Q: What does r²SCAN give for SnPdTe3Se (space group P3m1, No. 156) (+1.5% biaxial strain in the (0001) plane)?
A: The strain perpendicular to the (0001) plane is -2.391 %.